Calculated properties

## InCuBrI3 in P1, No. 1, aluminum replacing indium (Al_In), 1 out of 5
r²SCAN results
lattice constant a: 6.202 Å
lattice constant b: 6.344 Å
lattice constant c: 7.242 Å
mean distance from the doped site to its 4 nearest neighbours: 2.506 Å
change in volume per atom: -0.969 %

## PdLaSi2 in Cmcm, No. 63
PET-OMat-S (machine-learned potential) results
elastic Debye temperature: 344.5 K

## Pd2Co5Fe in P3m1, No. 156, (11-20) face, 3.8 Å slab
HSE06 results
remark: doubtful: the cells may be in different spin or electronic states, so their differences needn't come from the stated change
density of states within about 0.2 eV of the Fermi level: 0.165 states/eV per atom
spin polarisation near the Fermi level: 52.82 %
largest spin moment on one atom: 3.365 μB

## Ag6SrBa2 in P-31m, No. 162, neutral interstitial hydrogen atom (H_i), 27-atom host supercell
r²SCAN results
largest shift of a host atom: 0.098 Å

## Cr3V3Ge2 in R32, No. 155, (10-10) face, 9.4 Å slab
r²SCAN results
density of states within about 0.2 eV of the Fermi level: 0.815 states/eV per atom

## Al3ZnY4 in P4/mmm, No. 123, hafnium replacing yttrium (Hf_Y) (next to 4 Al and 4 Zn), 6.25% Hf doping
LDA results
density of states within about 0.4 eV of the Fermi level: 0.675 states/eV per atom

## Pt5Cr3 in Cmmm, No. 65
PBEsol+SOC results
density of states within about 0.4 eV of the Fermi level: 1.149 states/eV per atom
largest spin moment on one atom: 2.811 μB
largest orbital moment on one atom, in size: 0.122 μB

## CrRuO4 in Cmmm, No. 65
r2SCAN+rVV10 results
remark: doubtful
formation energy: -1.74 eV per atom

## Sn4Si4CGe7 in P1, Ga substituting for Si (site 4 of 4), 1 in 8
optB88-vdW results
substitution energy: -0.15 eV

## Pt5V4Nb in P4/mmm, No. 123, (110) face, 7.6 Å slab
PBEsol results
surface energy: 2.91 J/m²

## silver astatide (AgAt) in F-43m, No. 216
HSE06 results
theoretical band gap: 1.48 eV

## GaRh2V in I4/mmm, No. 139
PBEsol results
bulk modulus: 238 GPa

## In3Pd13 in Amm2, No. 38, neutral palladium vacancy defect (Vac_Pd) (site 2 of 7), 32-atom host supercell
r²SCAN results
density of states within about 0.4 eV of the Fermi level: 0.773 states/eV per atom

## W4Mo5 in I4/mmm, (110) surface, 13.3 Å film
LDA results
density of states within about 0.2 eV of the Fermi level: 0.698 states/eV per atom

## Ni3PdLaB in P6/mmm, No. 191, neutral lanthanum vacancy defect (Vac_La) (18-fold site), 36-atom host supercell
r²SCAN results
mean outward shift of the defect site's first shell of neighbours: -0.033 Å
largest shift of a host atom: 0.409 Å

## Cr6AlP in Pm-3, Fe substituting for Cr, 1 in 24
PET-OMat-S (machine-learned potential) results
substitution energy: 0.34 eV